zinc-blende Si0.5Ge0.5 (F-43m, #216), Rh atom occupying a Si lattice site (Rh_Si), ordered alloy, total magnetic moment 1 μB for q = 0 and 0 μB for q = -1
functional: DFT (r2SCAN)
remark: the same atoms are lower as another defect; this method missed its lab check
acceptor ionization energy (0/-): 0.66 eV
transition level ε(0/-) measured down from the CBM: 0.11 eV

the reaction cyclo[C(CHCH2)CHCHCHCH]* + O* → cyclo[C(CHCH)CHCHCHCH]* + OH* on Co(0001)
functional: harmonic transition-state theory on r²SCAN+rVV10//rev-vdW-DF2
remark: the same calculation in rev-vdW-DF2 missed its lab check on barriers
lg(kf/s⁻¹) at 200 °C, site-normalised, unit coverages: 5.3
lg(kf/s⁻¹) at 300 °C, site-normalised, unit coverages: 6.7
lg(kf/s⁻¹) at 400 °C, site-normalised, unit coverages: 7.7
base-10 logarithm of the per-site reverse rate constant in s⁻¹ at 300 °C and unit coverages: 6.4

Al in place of one Co atom 3.0 Å below the Co/Si-terminated CoSi(100) surface
functional: rev-vdW-DF2
remark: this method missed its lab check on pure metals; the clean slab may be magnetic
reaction energy for substituting Al for Co, consuming solid Al and forming ferromagnetic solid Co: 1.24 eV

a-InGaZnO4 slab with 6.9 surface OH per nm², reaction HfCl4 → HfCl3* + Cl* at a full inhibitor layer of butanethiol (bound by BuSH + OH* → C4H9S* + H2O; 5.2 per nm²), less one molecule per cell,, at a gas pressure of 10 Pa, in a 1.16 nm² simulation cell
functional: transition-state theory on HSE06-D3(BJ)//r²SCAN+rVV10
remark: not checked against measurements; from a constrained structure, not a true saddle; one patch of a glass that a learned potential made; the slab has a lower form; the top may be a constrained point on the way into the layer; with estimated vibrations
log10(net TOF / s⁻¹) at 150 °C, without competing reactions: 3.9
log10(net TOF / s⁻¹) at 250 °C, without competing reactions: 3.2
log10(net TOF / s⁻¹) at 350 °C, without competing reactions: 2.3

aqueous conversion of [Bi(NH3)4(H2O)4]³⁺ (distorted dodecahedral, singlet) to [Bi(NH3)4]³⁺ (seesaw, singlet), reaction balanced with liquid water
functional: LC-ωPBE-D3(BJ)/SMD//B3LYP-D4 with no outer waters
remark: not checked against measurements
standard Gibbs free energy change at 25 °C: -5.4 kJ mol⁻¹

polar orthorhombic (Pca21) Hf0.5Zr0.5O2 with Al on 6.25% of the cation sites and compensating vacancies on 1.56% of the O sites, (001) film at -1% biaxial strain, one quasi-random Hf15Zr15Al2O63 cell, uniform polarization reversal with the polar and spacer layers swapping roles
functional: DFT (r2SCAN)
remark: the same calculation in r2SCAN+rVV10 missed its lab check; real films switch at far lower fields
ideal coercive field from the steepest point of the switching energy profile, forward: 8.9 MV/cm
intrinsic switching field from the maximum slope of the energy path, backward: 4.9 MV/cm

SiFI3(ads) on the mixed Mo–Si termination of tetragonal MoSi2(110)
functional: RPBE//rev-vdW-DF2
remark: the same calculation in rev-vdW-DF2 missed its lab check
adsorption energy E_ads (negative = bound): -1.46 eV
E_f (vs. HF(g), SiH4(g), HI(g), H2(g)): -4.27 eV

a regular Si-N bond near the interface of Si3N4 on Si(001), 0.5 Å into the Si from interface 1, total charge 0, reaction: Si-N + H2O → Si-OH + H-N
functional: hybrid DFT (HSE06)
remark: one path at one site in one model; the start is hardly a minimum; not checked against measurements
activation energy of the forward reaction: 0.02 eV
energy change of the reaction (products minus reactants): -0.64 eV

gas-phase DEA reaction AlOCl2 + e⁻ → AlOCl⁻ + Cl
functional: PBE0-D3(BJ)//ωB97X-D3(BJ)
remark: not checked against measurements
thermochemical onset at 0 K: 1.59 eV

a 5-layer stack of BN in Ab Bc Cb Bc Ca stacking, sites lettered from the bottom, anions in capitals
functional: rev-vdW-DF2 with spin-orbit coupling
remark: not checked against measurements
CBM at M vs. vacuum (top surface): -1.673 eV
layer-resolved CBM weight (layer 1, numbered bottom to top): 6 %
layer-resolved CBM weight (layer 2, numbered bottom to top): 24 %
layer-resolved CBM weight (layer 3, numbered bottom to top): 41 %
layer-resolved CBM weight (layer 4, numbered bottom to top): 23 %
layer-resolved CBM weight (layer 5, numbered bottom to top): 6 %

elementary step CH3CH2OH* + Cl* → CH3CH2O* + HCl* on Ir(111)
functional: rev-vdW-DF2
remark: not checked against measurements
surface reaction energy ΔE, each adsorbate in its own cell: 1.27 eV

gaseous GeOF⁻, singlet, anion of: fluorooxogermanium
functional: ωB97X-D3(BJ)
germanium–oxygen distance: 1.669 Å
germanium–fluorine distance: 1.864 Å
angle between the Ge–F and Ge–O bonds: 106 deg